* a shorted capacitor of polar (Pca21) HfO2 (001) between B-ended TiB2(0001) electrodes, 8 cation planes thick, AlB2-type TiB2 strained to fit the film, abrupt single-domain model, polarization counted from cubic fluorite: PBEsol with a finer k-mesh on r2SCAN+rVV10 geometries (remark: the same calculation in HSE06 missed its lab check) hole Schottky barrier height with polarization pointing toward the interface 1.59 eV